fluorinated bixbyite Y2O3(111), with 3.1 bridging F per nm², surface Y atom (bonded to 5 O, and to 2 O of the adsorbate; 1.4 Å below the adsorbate-free surface's top heavy atom) beside reacted acetylacetone (enol) (split into C5H7O2 (on Y) and H (on O)), coverage 0.52 per nm² by r2SCAN ΔSCF on r2SCAN+rVV10 geometries (remark: its lab check passed, but had no case like this; its calibration, in a metal, may not carry over; other products may be lower; less sure for a transition metal in a compound) -> binding energy Eb of the yttrium 3d5/2 level with respect to the vacuum level of the surface without adsorbates (calibrated to one measured line) 161.41 eV